DFT results

- a-SiO2 with a surface OH coverage of 4.1 per nm², reaction [C2F3O2]* + Mo(CO)6 → [C2F3O2]Mo(CO)5* + CO at a full inhibitor layer of CF3COOH (bound by CF3COOH + OH* → C2O2F3* + H2O; 3.4 per nm²), 10 Pa gas pressure, 1.45 nm² cell: transition-state theory on rev-vdW-DF2//r2SCAN+rVV10 (remark: not checked against measurements; an unconfirmed saddle; one patch of a glass that a learned potential made; the slab has a lower form; with estimated vibrations) log10 of the net rate per site in s⁻¹ at 150 °C, ignoring competing reactions -12.7, log10 of the net rate per site in s⁻¹ at 250 °C, ignoring competing reactions -10.2, log10 of the net rate per site in s⁻¹ at 350 °C, ignoring competing reactions -8.5
- amorphous Si3N4 with 4.3 NH2 and 4.3 NH per nm², reaction [C5H9O2]* + HfCl4 → Cl* + [C5H9O2]HfCl3 at a full inhibitor layer of pivalic acid (bound by tBuCOOH + NH2* → C5H9O2* + NH3; 3.4 per nm²), 1.16 nm² cell, gas at 10 Pa: transition-state theory on rev-vdW-DF2//r2SCAN+rVV10 (remark: not checked against measurements; from a constrained structure, not a true saddle; its edge-sharing tetrahedra may be unusually reactive; one patch of a glass that a learned potential made; the final products' energy is unknown; the slab has a lower form; with estimated vibrations) log10 of the net rate per site in s⁻¹ at 150 °C, ignoring competing reactions -43.3, log10 of the net rate per site in s⁻¹ at 250 °C, ignoring competing reactions -35.4, log10 of the net rate per site in s⁻¹ at 350 °C, ignoring competing reactions -30.0
- bare ruthenium(0001), reaction HBpin → C6H12BO2* + H* (by C-H scission; HBpin = pinacolborane), 10 Pa gas pressure, 1.01 nm² cell: transition-state theory on rev-vdW-DF2//r2SCAN+rVV10 (remark: this method missed its lab check on sticking probabilities; other bonds change too; with estimated vibrations) log10 of the net rate per site in s⁻¹ at 150 °C, ignoring competing reactions 4.4, log10 of the net rate per site in s⁻¹ at 250 °C, ignoring competing reactions 4.3, log10 of the net rate per site in s⁻¹ at 350 °C, ignoring competing reactions 4.3, log10 of the net rate per site in s⁻¹ at 450 °C, ignoring competing reactions 4.2
- a-HfO2 with a surface OH coverage of 6.7 per nm², reaction O-H* + MoO2Cl2 → O-MoO2Cl* + HCl at a full inhibitor layer of butanethiol (bound by BuSH + OH* → C4H9S* + H2O; 3.3 per nm²), less one molecule per cell,, 10 Pa gas pressure, 1.19 nm² cell: transition-state theory on ωB97M-V//r2SCAN+rVV10 (remark: not checked against measurements; one patch of a glass that a learned potential made; with estimated vibrations) log10 of the net rate per site in s⁻¹ at 250 °C, ignoring competing reactions 4.2, log10 of the net rate per site in s⁻¹ at 400 °C, ignoring competing reactions 3.8, log10 of the net rate per site in s⁻¹ at 550 °C, ignoring competing reactions 3.0
- a-Al2O3 with a surface OH coverage of 7.2 per nm², reaction O-H* + MoO2Cl2 → O-MoO2Cl* + HCl at a full inhibitor layer of benzenethiol (bound by PhSH + OH* → C6H5S* + H2O; 2.7 per nm²), less one molecule per cell,, 10 Pa gas pressure, 1.11 nm² cell: transition-state theory on rev-vdW-DF2//r2SCAN+rVV10 (remark: not checked against measurements; one patch of a glass that a learned potential made; the slab has a lower form; with estimated vibrations) log10 of the net rate per site in s⁻¹ at 250 °C, ignoring competing reactions -2.7, log10 of the net rate per site in s⁻¹ at 400 °C, ignoring competing reactions -2.2, log10 of the net rate per site in s⁻¹ at 550 °C, ignoring competing reactions -1.8
- amorphous TiO2 with 4.1 OH per nm², reaction MoCl5 → MoCl4* + Cl* at a full inhibitor layer of trimethoxy(propyl)silane (bound by Si(nPr)(OMe)3 + H* → SiC5H13O2* + CH4O; 2.0 per nm²), 1.46 nm² cell, gas at 10 Pa: transition-state theory on HSE06-D3(BJ)//r2SCAN+rVV10 (remark: not checked against measurements; from a constrained structure, not a true saddle; one patch of a glass that a learned potential made; the product can fall back, so it assumes a further step that takes 1 s; the true top may be higher; with estimated vibrations) log10 of the net rate per site in s⁻¹ at 250 °C, ignoring competing reactions 3.6, log10 of the net rate per site in s⁻¹ at 400 °C, ignoring competing reactions -0.2, log10 of the net rate per site in s⁻¹ at 550 °C, ignoring competing reactions -2.7
- bare tungsten(110), reaction Ru(EtCp)2 → C14H17Ru* + H* (by C-H scission; Ru(EtCp)2 = bis(ethylcyclopentadienyl)ruthenium) at a full inhibitor layer of (dimethylamino)trimethylsilane (bound by SiMe3(NMe2) → SiC5H14N* + ½ H2; 2.0 per nm²), 10 Pa gas pressure, 1.48 nm² cell: transition-state theory on r2SCAN+rVV10 (remark: not checked against measurements; assumes that the H is carried off; the inhibitors move aside, over an unknown barrier; with estimated vibrations) log10 of the net rate per site in s⁻¹ at 150 °C, ignoring competing reactions -8.9, log10 of the net rate per site in s⁻¹ at 250 °C, ignoring competing reactions -7.6, log10 of the net rate per site in s⁻¹ at 350 °C, ignoring competing reactions -6.6
- amorphous Si2N2O with 1.7 NH2, 3.4 OH and 3.4 NH per nm², reaction GeH4 → GeH3* + H* (with the H going to the surface's N or O, opening one of the surface's Si-N bonds), 1.18 nm² cell, gas at 10 Pa: transition-state theory on HSE06-D3(BJ)//r2SCAN+rVV10 (remark: r2SCAN+rVV10 missed its lab check on sticking probabilities; an unconfirmed saddle; its edge-sharing tetrahedra may be unusually reactive; one patch of a glass that a learned potential made; the product can fall back, so it assumes a further step that takes 1 s; the slab has a lower form; with estimated vibrations) log10 of the net rate per site in s⁻¹ at 150 °C, ignoring competing reactions -15.5, log10 of the net rate per site in s⁻¹ at 250 °C, ignoring competing reactions -12.3, log10 of the net rate per site in s⁻¹ at 350 °C, ignoring competing reactions -10.7, log10 of the net rate per site in s⁻¹ at 450 °C, ignoring competing reactions -10.8
- bare Cu(111), reaction SiH2I2 → SiHI2* + H* at a full inhibitor layer of aniline (bound by aniline → C6H6N* + ½ H2; 5.4 per nm²), less one molecule per cell,, 1.48 nm² cell, gas at 10 Pa: transition-state theory on rev-vdW-DF2//r2SCAN+rVV10 (remark: not checked against measurements; assumes that the H is carried off; from a constrained structure, not a true saddle; the top may be a constrained point on the way into the layer; with estimated vibrations) log10 of the net rate per site in s⁻¹ at 250 °C, ignoring competing reactions -5.4, log10 of the net rate per site in s⁻¹ at 400 °C, ignoring competing reactions -4.4, log10 of the net rate per site in s⁻¹ at 550 °C, ignoring competing reactions -3.7
- pristine TiN(100), reaction [C6H18NSi2]* + Ru(EtCp)2 → EtCp* + [C6H18NSi2]Ru(EtCp)* (Ru(EtCp)2 = bis(ethylcyclopentadienyl)ruthenium) at a full inhibitor layer of hexamethyldisilazane (bound by SiMe3(NHSiMe3) → Si2C6H18N* + ½ H2; 1.7 per nm²), less one molecule per cell,, 10 Pa gas pressure, 1.78 nm² cell: transition-state theory on optB88-vdW//r2SCAN+rVV10 (remark: not checked against measurements; from a constrained structure, not a true saddle; its electronic state is in doubt; the final products' energy is unknown; with estimated vibrations) log10 of the net rate per site in s⁻¹ at 150 °C, ignoring competing reactions -26.4, log10 of the net rate per site in s⁻¹ at 250 °C, ignoring competing reactions -19.5, log10 of the net rate per site in s⁻¹ at 350 °C, ignoring competing reactions -16.5
- bare molybdenum(110), reaction Hf(NMe2)4 → C8H23HfN4* + H* (by C-H scission; Hf(NMe2)4 = tetrakis(dimethylamido)hafnium) at a full inhibitor layer of pyridine (bound by pyridine → C5H4N* + ½ H2; 4.6 per nm²), less one molecule per cell,, 10 Pa gas pressure, 1.54 nm² cell: transition-state theory on rev-vdW-DF2//r2SCAN+rVV10 (remark: not checked against measurements; assumes that the H is carried off; with estimated vibrations) log10 of the net rate per site in s⁻¹ at 150 °C, ignoring competing reactions -9.6, log10 of the net rate per site in s⁻¹ at 250 °C, ignoring competing reactions -8.9, log10 of the net rate per site in s⁻¹ at 350 °C, ignoring competing reactions -8.5
- a-MoO3 surface (4.1 OH nm⁻²) representing the native oxide of molybdenum, reaction O-H* + MoCl5 → O-MoCl4* + HCl at a full inhibitor layer of butanethiol (bound by BuSH + OH* → C4H9S* + H2O; 4.1 per nm²), less one molecule per cell,, 10 Pa gas pressure, 1.46 nm² cell: transition-state theory on optB88-vdW//r2SCAN+rVV10 (remark: not checked against measurements; from a constrained structure, not a true saddle; one patch of a glass that a learned potential made; the products lie above the transition state; with estimated vibrations) log10 of the net rate per site in s⁻¹ at 250 °C, ignoring competing reactions 4.1, log10 of the net rate per site in s⁻¹ at 400 °C, ignoring competing reactions 3.8, log10 of the net rate per site in s⁻¹ at 550 °C, ignoring competing reactions 3.2
- bare platinum(111), reaction HfCl4 → HfCl3* + Cl* at a full inhibitor layer of (dimethylamino)trimethylsilane (bound by SiMe3(NMe2) → SiC5H14N* + ½ H2; 1.8 per nm²), less one molecule per cell,, 10 Pa gas pressure, 1.67 nm² cell: transition-state theory on r2SCAN+rVV10 (remark: not checked against measurements; an unconfirmed saddle; the product can fall back, so it assumes a further step that takes 1 s; with estimated vibrations) log10 of the net rate per site in s⁻¹ at 150 °C, ignoring competing reactions -3.1, log10 of the net rate per site in s⁻¹ at 250 °C, ignoring competing reactions -2.3, log10 of the net rate per site in s⁻¹ at 350 °C, ignoring competing reactions -1.8
- p(2×2) asymmetric-dimer structure of clean Si0.5Ge0.5(100), reaction SiHCl3 → SiHCl2* + Cl*, 10 Pa gas pressure, 1.22 nm² cell: transition-state theory on optB88-vdW//r2SCAN+rVV10 (remark: r2SCAN+rVV10 missed its lab check on sticking probabilities; a lower path may exist; one random arrangement of the alloy) log10 of the net rate per site in s⁻¹ at 150 °C, ignoring competing reactions 0.4, log10 of the net rate per site in s⁻¹ at 250 °C, ignoring competing reactions 0.3, log10 of the net rate per site in s⁻¹ at 350 °C, ignoring competing reactions 0.2, log10 of the net rate per site in s⁻¹ at 450 °C, ignoring competing reactions 0.1